Calculated properties

vitreous GeSe2, reaction Ge-Se + H2 → Ge-H + H-Se of one molecule with one Ge-Se bond, once the molecule has reacted with one 2.56 Å bond between the attacked Ge (bonded to 2 Se) and the leaving Se (bonded to 2 Ge, bond angle 111°), selected for its low transition state by r²SCAN+rVV10 (remark: a learned potential made the glass; other bonds change too) -> distance from the attacked Ge to the leaving Se 4.33 Å, distance from the attacked Ge to the molecule's attacking H 1.60 Å, distance from the molecule's attacking H to the transferred H 1.93 Å, distance from the leaving Se to the transferred H 1.49 Å
amorphous ternary oxide containing gallium and zinc in a mole ratio of 1 to 2, Zn atom (neighbours O at 1.83, 1.88 and 1.94 Å; nearest metal Zn at 2.87 Å), defect-free, melt-quenched sample 4 by DFT-r2SCAN (remark: not checked against measurements; a learned potential made the glass) -> initial-state Zn 1s binding-energy shift (relative to its element's mean in the defect-free film) 0.51 eV
clean Si(001)-2×1 at an in-plane strain of −3.0%, reaction S (adatom) + Si (top layer) → S (top layer) + Si (adatom) (incorporation of an adatom), 2.22 nm² surface cell by r²SCAN+rVV10 (remark: not checked against measurements) -> incorporation energy (negative if favourable) 0.21 eV
single Cl atom interacting with a perfect free-standing monolayer of 1H-MoS2 by rev-vdW-DF2 on r²SCAN+rVV10 geometries (remark: r2SCAN+rVV10 missed the one such barrier measured; bonds of the sheet break open; new bonds form within the sheet; partly strain, at r2SCAN+rVV10's lattice constant) -> energy relative to the free atom (at the transition state for passing through) 6.59 eV, energy relative to ½ Cl2 (at the transition state for passing through) 8.01 eV
reaction Ti(N(CH3)2)Cl2* → Ti(N(CH3)2)Cl* + Cl* on Si/Ti-terminated C54-TiSi2(131) (axes a < b < c) by harmonic transition-state theory on r²SCAN+rVV10//rev-vdW-DF2 (remark: the same calculation in rev-vdW-DF2 missed its lab check on barriers) -> log10 of the forward rate constant in s⁻¹ (200 °C) 3.0, log10 of the forward rate constant in s⁻¹ (300 °C) 4.7, log10 of the forward rate constant in s⁻¹ (400 °C) 6.0, log10 of the backward rate constant in s⁻¹ (300 °C, per site at unit coverages) 4.8
Al(N(CH3)2)2(Me-amd) adsorbed on Al/Cu-terminated θ-CuAl2(101), Me-amd: N,N'-dimethylacetamidinate by optB88-vdW//rev-vdW-DF2 (remark: the same calculation in rev-vdW-DF2 missed its lab check) -> adsorption energy (negative if bound) -2.37 eV, formation energy (against Al(s), CH4(g), NH3(g) and H2(g)) 3.93 eV
bare (110)-oriented RuO2 surface, ordered monolayer of the carboxylic acid C19H38O2 (R-COOH → RCOO* + H*, R = octadecyl, H* on a surface anion), packing density 5.1 molecules/nm², 2 per supercell by BEEF-vdW on rev-vdW-DF2 geometries (remark: not checked against measurements; r2SCAN+rVV10's magnetism here may be an artefact) -> work function of the uncoated surface 5.78 eV
aqueous oxidation of the Si-As bond of SiH2(OH)-AsH2 (a cluster model of arsenic-doped silicon) by H2O2 with HCl, nonconcerted oxidation, 3 additional explicit H₂O, 1 M preformed etchant complex by r²SCAN-D4/SMD//B3LYP-D4 (remark: this method missed its lab check; the change with temperature is unreliable) -> log10 of the Eyring rate per bond in s⁻¹ (80 °C, 1 mol/L of preassociated etchant) 3.7
substitutional Ta replacing one N atom at a depth of 0.8 Å beneath the N-terminated ε-TaN(10-11) surface, relaxed Ta position: off-site by RPBE on rescaled rev-vdW-DF2 geometries (remark: the same calculation in rev-vdW-DF2 missed its lab check on pure metals) -> substitution energy (Ta taken from solid Ta, N returned to gaseous NH3 minus 3/2 H2) 2.55 eV
VAl3 (I4/mmm), D0₂₂, ideal tension in [001], relaxed transverse and shear stresses by DFT-PBEsol -> true tensile stress (at 1% tensile strain) 2.57 GPa, true tensile stress (at 2.5% tensile strain) 6.23 GPa, true tensile stress (at 5% tensile strain) 11.8 GPa, true tensile stress (at 7.5% tensile strain) 16.6 GPa, true tensile stress (at 10% tensile strain) 20.7 GPa, true tensile stress (at 12.5% tensile strain) 24.0 GPa
the gas-phase insertion SiH(CH3)3 + SiCl2 → CH3Si(CH3)2SiHCl2 by ωB97M-V//ωB97X-D3(BJ) -> reaction enthalpy at 298 K -131.9 kJ/mol, Gibbs energy of reaction at 100 °C and 1 bar -71.6 kJ/mol, Gibbs energy of reaction at 200 °C and 1 bar -54.6 kJ/mol, Gibbs energy of reaction at 300 °C and 1 bar -37.6 kJ/mol, Gibbs energy of reaction at 400 °C and 1 bar -20.7 kJ/mol
SiO2 glass of ordinary density modelled by the bond-switching method, reaction Si-O + HCl → Si-Cl + H-O of one molecule with one Si-O bond, single site chosen for a low-energy product: bond length 1.63 Å, Si under attack with 4 O neighbors, departing O with 2 Si neighbors and a bond angle of 130° by PBE0-D3(BJ) on r²SCAN+rVV10 geometries (remark: the same calculation in r2SCAN+rVV10 missed its lab check on reaction energies; the glass is a bond-switching model) -> reaction energy (from the free gas and the empty glass, negative if favourable) -0.20 eV
bare diamond(100), with symmetric dimers (2×1), O atom (bonded to C, and to C of the surface) of intact adsorbed acetic acid, coverage 0.99 per nm² by PBEsol ΔSCF on r²SCAN+rVV10 geometries (remark: not checked against measurements; a lower magnetic state wasn't used; at best metastable, as a reacted form is lower) -> core-level O 1s binding-energy shift (relative to O bonded to C in gaseous AcOH) -0.93 eV
OsAl (Pm-3m), free-standing (100) slab, 0.45 nm thick,, thickness 3 atomic layers, two Al-terminated surfaces, T = 300 K, I ∥ [010] by DFT-r2SCAN (remark: not checked against measurements; the relaxation wasn't fully converged; magnetic here, unlike the bulk, perhaps spuriously) -> ballistic conductance per width 3.68 G₀/nm, ballistic conductance per cross-sectional area 0.635 ×10¹⁵ S/m², ratio to the bulk's ballistic conductance per area 0.505, ratio to the bulk's conductivity (at the same constant relaxation time) 0.326, share of the ballistic conductance in the majority spin channel 70 %
PtSi (Pnma), MnP prototype, lattice parameters ordered b < a < c by DFT-r2SCAN -> Bader charge of Si (on the site beside 6 Pt and 2 Si) 1.17 e, Bader charge of Pt (on the site beside 6 Si and 4 Pt) -1.17 e
HCO adsorbed on Mo(110) already carrying 1.8 CH2CHCHCH2 adsorbates per square nanometre, surface cell area 1.12 nm² by rev-vdW-DF2 (remark: this method missed its lab check on clean surfaces; the layer has a lower arrangement that the search missed) -> formation energy (against CH4(g), H2O(g) and H2(g)) 0.15 eV, change in adsorption energy from the clean surface (positive if weaker) -0.04 eV
gaseous Co(EtCp)(OH)⁺, singlet, cation of: (ethylcyclopentadienyl)(hydroxo)cobalt by B2GP-PLYP-D3(BJ)//ωB97X-D3(BJ) (remark: a ground state's spin is unsure) -> electronic energy of the quintet relative to the singlet 1.53 eV
decomposition of chemisorbed or physisorbed SiCl2I2 to surface-bound SiClI2 and Cl on Si/Ti-terminated Ti5Si3(0001) by harmonic transition-state theory on RPBE//rev-vdW-DF2 (remark: the program warned about an electronic state; it probably has a faster way to split; only an estimate, as no saddle converged; a reactant or product has no intact minimum) -> log10 of the backward rate constant in s⁻¹ (300 °C, per site at unit coverages) -6.3
one Ag adatom at the triangular-microfaceted B step of the Rh(111) surface by transition-state theory on r²SCAN+rVV10 with PBEsol's prefactor (remark: this method missed its lab check on barriers; the slab's magnetism may be an artefact) -> rate per path of hopping on the terrace (25 °C) 4.3e+10 s⁻¹
amorphous ternary oxide containing indium and gallium in a mole ratio of 3 to 1, O atom (bonded to 4 In; 2.80 Å from the defect) at an O vacancy holding two H (charge 0; as two H on metals; the missing O was bonded to 4 In; nearest metals In at 2.2 Å, In at 2.2 Å, In at 2.2 Å, In at 2.4 Å and In at 3.7 Å) by LAK on r²SCAN geometries (remark: such values missed their lab check; a learned potential made the glass) -> quadrupole coupling C_Q of ¹⁷O -2.34 MHz
isolated W adatom on Cu(111) with 25% Ag in the top layer by transition-state theory on r²SCAN+rVV10 (remark: not checked against measurements; the added element's arrangement is assumed; the prefactor is assumed, and may be tenfold off) -> rate per path of exchange with a surface atom (25 °C) 0.012 s⁻¹, rate per path of exchange with a surface atom (100 °C) 8.8 s⁻¹, rate per path of exchange with a surface atom (250 °C) 16000 s⁻¹, rate per path of exchange with a surface atom (400 °C) 980000 s⁻¹
amorphous In-Ga-Zn-O (In:Ga:Zn = 5:1:3), Zn atom (bonded to 5 O; 3.98 Å from the defect) at an O vacancy (charge 0; the missing O was bonded to 2 In and 2 Zn; nearest metals Zn at 1.5 Å, In at 1.9 Å, In at 2.0 Å, Zn at 2.9 Å and Zn at 3.5 Å) by LAK on r²SCAN geometries (remark: such values missed their lab check; a learned potential made the glass; the structure isn't a minimum in HSE06) -> quadrupole coupling C_Q of ⁶⁷Zn -16.7 MHz
COH* dissociation to CO* + H* over Si-terminated HfSi(210) (lattice constants b < c < a) by rev-vdW-DF2 -> O-H distance in the transition state (breaking bond) 1.29 Å, magnitude of the transition state's imaginary frequency (rigid slab) 1367 cm-1, net Bader charge on the adsorbate in the transition state -1.50 e, zero-point correction to the forward barrier -0.19 eV
zinc blende GaAs, titanium interstitial defect, q = +1, S = 3/2, without phonon–carrier scattering, n_def = 1×10²⁰ cm⁻³ by r²SCAN + T-matrix and Boltzmann transport (remark: this method missed its lab check on dopants that give free carriers; the defect's scattering is probably a little low; leaves out scattering by the defect's spin or reorientation) -> mean phonon-defect scattering rate from the force-constant change alone (0.5 THz) 0.015 ns⁻¹, mean phonon-defect scattering rate from the force-constant change alone (1 THz) 0.30 ns⁻¹, mean phonon-defect scattering rate from the force-constant change alone (1.5 THz) 2.8 ns⁻¹, mean phonon-defect scattering rate from the force-constant change alone (2 THz) 41 ns⁻¹, mean phonon-defect scattering rate from the force-constant change alone (3 THz) 84 ns⁻¹, mean phonon-defect scattering rate from the force-constant change alone (4 THz) 36 ns⁻¹
the reaction Al(C2H5)F* → AlF* + C2H5* on Al-terminated D023-ZrAl3(110) by rev-vdW-DF2 (remark: this method missed its lab check; the top lies below the separated reactants or products) -> activation barrier from the adsorbed reactant 0.49 eV
H-capped (2×2) GaP(001), reaction GaCl3(g) + H* → GaCl2* + HCl(g) (exchange with a surface group; the molecule's Cl atom bonds to the surface group's H atom, and the rest of the molecule stays on the surface) at a surface P atom, singly H-terminated dimers, 1.18 nm² in-plane cell by rev-vdW-DF2//r²SCAN+rVV10 (remark: not checked against measurements; no saddle was found) -> activation barrier (from the adsorbed state) 1.94 eV
CH3CCHC(CH2)O adsorbed on Al-terminated Ni2Al3(10-11) by r²SCAN+rVV10//rev-vdW-DF2 (remark: the same calculation in rev-vdW-DF2 missed its lab check) -> formation energy (against CH4(g), H2O(g) and H2(g)) 3.78 eV
c-BN, gold interstitial defect, using elemental reference phases for the atomic chemical potentials by rev-vdW-DF2 with HSE06 band edges (remark: a lower state may be missing; not converged with the cell's size; the guest may have taken a host atom's site; not checked against measurements) -> formation energy with Fermi level in mid gap 20.43 eV, most stable charge with Fermi level in mid gap 1 e
amorphous ternary oxide containing indium and gallium in a mole ratio of 1 to 1, O atom (bonded to 3 In and 1 Ga at 1.87 to 2.31 Å), defect-free, melt-quenched sample 7 by HSE06 on r²SCAN geometries (remark: such values missed their lab check; a learned potential made the glass) -> quadrupole coupling C_Q of ¹⁷O 2.17 MHz
clean W(110) surface, band of the bend of CH bonded to two C and two W (mixed with the bend of CH bonded to two C and W; the highest in wavenumber of 5 such; 2 modes per cell) at the reacting site after the step RuCp2 → Ru(C5H5)* + C5H5*, cell area 1.1 nm² by r²SCAN+rVV10 (remark: such values missed their lab check in r2SCAN+rVV10; the product may have lower forms) -> harmonic wavenumber of the band's lowest mode 1289 cm-1, harmonic wavenumber of the band's highest mode 1313 cm-1
Si-I, substitutional gold complexed with substitutional tin, net charge +1, S = 1 spin state, roughly trigonal (C_3v) by DD-PBE0 on HSE06 geometries (remark: the ground state is unsure) -> net spin on all the Au atoms 0.29 electrons, net spin on all the Si atoms 1.69 electrons, net spin on all the Sn atoms 0.02 electrons
solution-phase equilibrium [Ce(C3H3O4)(OH)(H2O)6]²⁺ ⇌ [Ce(C3H2O4)(OH)(H2O)4]⁺ + H⁺ + 2 H2O (solvent: water), ligand, in any protonation state: malonate by r²SCAN-D4/SMD//B3LYP-D4 with no outer waters and a literature proton hydration energy (remark: the same calculation in ωB97M-V/SMD missed its lab check; the method's mean absolute error on like measurements is 4.0 log units) -> pKa at 25 °C -1.9